{"compound": "Ti2FeCoSb2", "space_group": "R3m", "method": "SevenNet-0 (machine-learned potential)", "remark": "without LO-TO splitting", "maximum zone-center phonon frequency (no LO-TO splitting) [cm^-1]": 215}
{"compound": "Au6GeSO8", "space_group": "I41/amd", "method": "MACE-MPA-0 (machine-learned potential)", "remark": "without LO-TO splitting", "maximum zone-center phonon frequency (no LO-TO splitting) [cm^-1]": 879}
{"compound": "Na2SO3", "space_group": "P21/c", "method": "SevenNet-0 (machine-learned potential)", "remark": "without LO-TO splitting", "maximum zone-center phonon frequency (no LO-TO splitting) [cm^-1]": 933}
{"compound": "Au2Pb", "space_group": "Fd-3m", "system": "-1.5% biaxial strain in (001), no Poisson relaxation", "method": "r²SCAN", "remark": "without LO-TO splitting", "maximum zone-center phonon frequency (no LO-TO splitting) [cm^-1]": 188}
{"compound": "ordered Ga2.5Al0.5NAs2", "space_group": "P3m1", "method": "PET-MAD-S 1.6 (machine-learned potential)", "remark": "without LO-TO splitting", "maximum zone-center phonon frequency (no LO-TO splitting) [cm^-1]": 634}
{"compound": "Mg5ZnSTe5", "space_group": "P3m1", "method": "PET-OMat-S+D3(BJ) (machine-learned potential)", "remark": "without LO-TO splitting", "maximum zone-center phonon frequency (no LO-TO splitting) [cm^-1]": 374}
{"compound": "Cs2TlI3", "space_group": "Immm", "method": "PET-OMAD-S (machine-learned potential)", "remark": "without LO-TO splitting", "maximum zone-center phonon frequency (no LO-TO splitting) [cm^-1]": 78}
{"compound": "rorisite (CaFCl)", "space_group": "P4/nmm", "system": "biaxially strained by +1.2% in the (001) plane", "method": "r²SCAN", "remark": "without LO-TO splitting", "maximum zone-center phonon frequency (no LO-TO splitting) [cm^-1]": 342}
{"compound": "Sc3Rh2Pt", "space_group": "P4/mmm", "method": "HSE", "remark": "without LO-TO splitting", "maximum zone-center phonon frequency (no LO-TO splitting) [cm^-1]": 295}
{"compound": "ZnGa2GeO6", "space_group": "R3", "method": "GGA-PBEsol", "remark": "without LO-TO splitting", "maximum zone-center phonon frequency (no LO-TO splitting) [cm^-1]": 672}
{"compound": "HfZrIrCo", "space_group": "F-43m", "method": "MACE-MPA-0 (machine-learned potential)", "remark": "not the ground state; without LO-TO splitting", "maximum zone-center phonon frequency (no LO-TO splitting) [cm^-1]": 178}
{"compound": "C32H30O8S2", "space_group": "P-1", "system": "at p = 1 GPa", "method": "rVV10", "remark": "without LO-TO splitting", "maximum zone-center phonon frequency (no LO-TO splitting) [cm^-1]": 3144}
{"compound": "MoPtSi", "space_group": "Cmmm", "method": "GGA-PBEsol", "remark": "without LO-TO splitting", "maximum zone-center phonon frequency (no LO-TO splitting) [cm^-1]": 325}
{"compound": "KPbTa2O6", "space_group": "Fm-3m", "method": "MACE-MPA-0 (machine-learned potential)", "remark": "without LO-TO splitting", "maximum zone-center phonon frequency (no LO-TO splitting) [cm^-1]": 696}
{"compound": "Hf4AuCu2Ga", "space_group": "R-3m", "method": "GGA-PBEsol", "remark": "without LO-TO splitting", "maximum zone-center phonon frequency (no LO-TO splitting) [cm^-1]": 200}
{"compound": "LiSb3O4Br2", "space_group": "Amm2", "method": "SevenNet-l3i5+D3(BJ) (machine-learned potential)", "remark": "without LO-TO splitting", "maximum zone-center phonon frequency (no LO-TO splitting) [cm^-1]": 529}
{"compound": "Hf4VC2N3", "space_group": "I4mm", "method": "SevenNet-l3i5 (machine-learned potential)", "remark": "without LO-TO splitting", "maximum zone-center phonon frequency (no LO-TO splitting) [cm^-1]": 757}
{"compound": "ZnPb4Se4Te", "space_group": "I4mm", "method": "PET-OMat-S (machine-learned potential)", "remark": "without LO-TO splitting", "maximum zone-center phonon frequency (no LO-TO splitting) [cm^-1]": 207}
{"compound": "Co5Al4Sn", "space_group": "P4/mmm", "method": "PET-OMat-S (machine-learned potential)", "remark": "without LO-TO splitting", "maximum zone-center phonon frequency (no LO-TO splitting) [cm^-1]": 389}
{"compound": "MnWP2", "space_group": "P63/mmc", "method": "GGA-PBEsol", "remark": "without LO-TO splitting", "maximum zone-center phonon frequency (no LO-TO splitting) [cm^-1]": 420}
{"compound": "ordered Sc0.5In0.5N", "space_group": "Cm", "method": "MACE-MPA-0 (machine-learned potential)", "remark": "without LO-TO splitting", "maximum zone-center phonon frequency (no LO-TO splitting) [cm^-1]": 544}
{"compound": "ordered Hf0.5Zr0.5CoNiZn", "space_group": "P-4m2", "method": "SevenNet-l3i5 (machine-learned potential)", "remark": "without LO-TO splitting", "maximum zone-center phonon frequency (no LO-TO splitting) [cm^-1]": 198}
{"compound": "Fe2Co5Ni", "space_group": "I4/mmm", "method": "DFT-LDA", "remark": "without LO-TO splitting", "maximum zone-center phonon frequency (no LO-TO splitting) [cm^-1]": 309}
{"compound": "Mo3Cr3Ge2", "space_group": "R32", "method": "PET-OMat-S (machine-learned potential)", "remark": "without LO-TO splitting", "maximum zone-center phonon frequency (no LO-TO splitting) [cm^-1]": 273}